Calculated properties

1. NaNdS2 (sodium neodymium sulfide) (R-3m, rhombohedral): PET-OMat-S (machine-learned potential) V/N 24.8 A^3/atom
2. In3P2As (11-20) (P3m1, trigonal), 6.3 Å film: PBE+D3 (remark: doubtful: it includes the strain energy of another functional's geometry) E_surf 0.73 J/m2